DFT results

## Cs2PdC2(11-20) surface (P-3m1, No. 164), 11.5 Å thin film
DFT (PBE) results
E_vac − E_VBM: 2.21 eV

## ScGa3O6 (R3, No. 146), point defect Sc_Ga^{0} (site 3 of 3), 40-atom simulation cell, with respect to the elemental phases
DFT-LDA results
remark: doubtful: it includes the strain energy of another functional's geometry
ΔE_f: -4.39 eV